Calculated properties

crystal; symmetry; method; total magnetic moment per atom [μB per atom]
MoP2H; R-3m; r2SCAN+rVV10; 0.00